First-principles data

Compound; Space group; System; Method; Result
Na2PtC6N6; P-31m, no. 162; +1.5% biaxial strain in the (0001) plane; DFT-HSE06; "calculated minimum direct band gap 7.273 eV; energy relative to the unstrained structure 0.309 meV per atom; average of the two in-plane principal stresses (tension taken as positive) 0.312 GPa"
C14H14N4O6; P-1; +2.4% uniaxial strain along [010]; RS-DDH; calculated minimum direct band gap 5.200 eV
ZrS2; Fd-3m; -; MS-PBEl; calculated minimum direct band gap 0.835 eV
C3H6MoN2O6; P21/m, no. 11; at 4.5 GPa; GW (G0W0 from r²SCAN); calculated minimum direct band gap 4.957 eV
SnPb2TeO4Br2; Amm2; -; DFT-PBEsol; calculated minimum direct band gap 1.620 eV
Sr2TeSe2; I4/mmm, no. 139; at 1 GPa; DFT-HSE06; "calculated minimum direct band gap 2.223 eV; directionally averaged hole effective mass (harmonic mean) 0.547 m_e"
YAlCl6; C2, no. 5; -1% biaxial strain in the (001) plane; B3LYP; calculated minimum direct band gap 6.333 eV
Y6ScInN8; P2/m; -; DFT-PBEsol; calculated minimum direct band gap 0.402 eV